DFT results

tetragonal TaZn8 (100) (space group I4/mmm) (4.1 Å film) was studied in PET-OMat-S (machine-learned potential), where its specific surface energy equals 0.99 J m-2.
monoclinic PtSeTe (010) (space group P21/m) (7.8 Å film) was studied in mBEEF (remark: doubtful: it includes the strain energy of another functional's geometry), where its specific surface energy equals 0.83 J m-2.
Within DFT (PBEsol), rhombohedral MgFe6Ge4 (0001) (space group R-3m) (6.5 Å film) is found to have a specific surface energy of 1.63 J m-2.
V2CSn MAX phase (11-20) (space group P63/mmc) (7.7 Å film) was studied in rev-vdW-DF2 (remark: doubtful: it includes the strain energy of another functional's geometry), where its specific surface energy equals 2.12 J m-2.